Task: estimate the r²SCAN+D3(BJ) result for YCuP2Se6 [P-31c].
Answer: hole conductivity effective mass (directional harmonic mean) 1.593 m_e

Q: What does PET-OMAD-S (machine-learned potential) give for LuIrAl [P-62m] (-3.6% isotropic strain within the (0001) plane) (remark: without LO-TO splitting)?
A: The maximum zone-center phonon frequency (no LO-TO splitting) is 405 cm⁻¹.

Task: estimate the vdW-DF-cx result for WRh2Al [P4/mmm] (-2% biaxial strain in the (100) plane).
Answer: DOS near E_F (about ±0.2 eV) 0.295 states/eV per atom and mean Fermi speed 6.233 10⁵ m/s

Q: What does HSE06 give for MnZn2InN [P4/mmm]?
A: The magnetization M is 0.7 Bohr magnetons per atom.

Q: What does PET-OMAD-S (machine-learned potential) give for Sc5GaP6 [P4/mmm]?
A: The C44 is 23.91 GPa, the Poisson's ratio (Voigt–Reuss–Hill average) is 0.289, the polycrystalline longitudinal elastic wave velocity v_l is 6.530 km/s, the aggregate shear-wave velocity V_S is 3.558 km/s and the θ_D from the mean sound velocity is 450.9 K.

Task: estimate the PBEsol result for In2Al5P3As4 [R3m] (pressure: 1 GPa).
Answer: CBM effective mass 0.33 m_e

Q: What does r2SCAN give for Pt2RuAl4 [R3m] (remark: doubtful: the average over energy may be far from the value at the Fermi level itself, and can even change the other way)?
A: The DOS near E_F (about ±0.2 eV) is 0.531 states/eV per atom.

Task: estimate the r²SCAN+rVV10 result for Ti2GaN [R-3m].
Answer: theoretical energy band gap 0.0 eV